## SiO$_2$(101) surface (α-cristobalite) bearing 4.9 OH/nm² as single silanols, reaction O-H* + WF6 → O-WF5* + HF (first ligand exchange), 1.63 nm² cell
transition-state theory on r2SCAN+rVV10 results
remark: this method missed its lab check on barriers
log10 of the number of barrier crossings per second per free site from the gas at 1 Torr, 100 °C: -5.1
log10 of the number of barrier crossings per second per free site from the gas at 1 Torr, 200 °C: -4.0
log10 of the number of barrier crossings per second per free site from the gas at 1 Torr, 300 °C: -3.3
log10 of the number of barrier crossings per second per free site from the gas at 1 Torr, 400 °C: -2.8
log10[k(100 °C)/s⁻¹], starting from the adsorbed state: 1.5
log10[k(200 °C)/s⁻¹], starting from the adsorbed state: 3.4

## Si(100)-(2×1), with one H on each dimer atom, etch step (*Si)2(*SiH)CF + HF(g) → (*Si)2CHF + *SiHF (HF breaking the C-Si dimer bond; C in place of the reacting Si atom), 1.18 nm² cell
transition-state theory on rev-vdW-DF2//r2SCAN+rVV10 results
remark: r2SCAN+rVV10 missed its lab check on barriers
decadic logarithm of the barrier-crossing frequency per vacant site in s⁻¹ from the gas at 1 Torr and 25 °C: -17.7
decadic logarithm of the barrier-crossing frequency per vacant site in s⁻¹ from the gas at 1 Torr and 250 °C: -8.6
decadic logarithm of the barrier-crossing frequency per vacant site in s⁻¹ from the gas at 1 Torr and 600 °C: -3.7
log base 10 of the per-second reaction rate constant of the adsorbed species at 25 °C: -12.2
log base 10 of the per-second reaction rate constant of the adsorbed species at 250 °C: -1.5

## clean Ge(3 ML)/Si(001)-(2×1), reaction Si2H6(g) → SiH3* + SiH3* (dissociative adsorption; the two halves go to the two atoms of one dimer) at whichever two nearby dimer atoms give the lowest path (bare Ge and bare Ge), 2.36 nm² cell
transition-state theory on rev-vdW-DF2//r2SCAN+rVV10 results
remark: r2SCAN+rVV10 missed its lab check on barriers
log10 of the number of barrier crossings per second per free site from the gas at 1 Torr, 400 °C: -2.9
log10 of the number of barrier crossings per second per free site from the gas at 1 Torr, 600 °C: -1.8
log10 of the number of barrier crossings per second per free site from the gas at 1 Torr, 800 °C: -1.0
log10 of the number of barrier crossings per second per free site from the gas at 1 Torr, 1000 °C: -0.5
log10[k(400 °C)/s⁻¹], starting from the adsorbed state: 4.4
log10[k(600 °C)/s⁻¹], starting from the adsorbed state: 6.2

## H-covered Ge(110), reaction SnH4(g) + H* → SnH3* + H2(g) (exchange with a surface group; the two bonds swap partners) at a surface Ge atom, 1.36 nm² cell
transition-state theory on HSE06-D3(BJ)//r2SCAN+rVV10 results
remark: not checked against measurements
log10 of the number of barrier crossings per second per free site from the gas at 1 Torr, 300 °C: -10.4
log10 of the number of barrier crossings per second per free site from the gas at 1 Torr, 400 °C: -8.3
log10 of the number of barrier crossings per second per free site from the gas at 1 Torr, 500 °C: -6.8
log10[k(300 °C)/s⁻¹], starting from the adsorbed state: -2.9
log10[k(400 °C)/s⁻¹], starting from the adsorbed state: -0.7
log10[k(500 °C)/s⁻¹], starting from the adsorbed state: 1.0

## AlN(10$\bar{1}$0) passivated with NH$_2$ on Al and H on N, one on each top-layer atom, reaction N-AlMe(OiPr)* + NH3 → N-Al(NH2)(OiPr)* + CH4 (co-reactant's ligand exchange; following N-H* + AlMe2(OiPr) → N-AlMe(OiPr)* + CH4; the grafted Al is bonded to one N and one NH2 of the surface), 0.93 nm² cell
transition-state theory on RPBE//r2SCAN+rVV10 results
remark: r2SCAN+rVV10 missed its lab check on barriers; a lower path may exist
log10 of the number of barrier crossings per second per free site from the gas at 1 Torr, 100 °C: -24.3
log10 of the number of barrier crossings per second per free site from the gas at 1 Torr, 200 °C: -18.4
log10 of the number of barrier crossings per second per free site from the gas at 1 Torr, 300 °C: -14.6
log10 of the number of barrier crossings per second per free site from the gas at 1 Torr, 400 °C: -11.8

## β-Si3N4(0001) with 6.0 NH2 and 6.0 NH per nm², etch step (*N)2(*NH)SiF + H2S(g) → (*N)2SiF(SH)···*NH2 (H2S adding across the Si-N back bond (to *NH)), 1.50 nm² cell
transition-state theory on HSE06-D3(BJ)//r2SCAN+rVV10 results
remark: r2SCAN+rVV10 missed its lab check on barriers
decadic logarithm of the barrier-crossing frequency per vacant site in s⁻¹ from the gas at 1 Torr and 25 °C: -17.6
decadic logarithm of the barrier-crossing frequency per vacant site in s⁻¹ from the gas at 1 Torr and 250 °C: -9.4
decadic logarithm of the barrier-crossing frequency per vacant site in s⁻¹ from the gas at 1 Torr and 600 °C: -5.0
log base 10 of the per-second reaction rate constant of the adsorbed species at 25 °C: -12.8
log base 10 of the per-second reaction rate constant of the adsorbed species at 250 °C: -2.8
log base 10 of the per-second reaction rate constant of the adsorbed species at 600 °C: 2.5